Formula & Space group & Functional & Result \\
\hline
tetragonal Ta-Re-Pd compound Ta₂RePd₂ & No. 139 & DFT-r2SCAN & magnetic moment 0.00 μB per atom \\
orthorhombic iridium platinum aluminum silicide IrPt₄Al₂Si & No. 55 & DFT-r2SCAN & root-mean-square Fermi velocity 4.52 10⁵ m/s \\
tetragonal lanthanum cobalt carbide LaCoC & No. 131 & DFT-r2SCAN & density 6.61 g/cm³; cohesive energy 5.63 eV/atom; states at Fermi level 0.47 per eV per atom \\
trigonal yttrium beryllium iodide YBeI & No. 164 & r²SCAN+rVV10 & density 4.76 g/cm³; cohesive energy 4.02 eV/atom; states at Fermi level 0.426 per eV per atom \\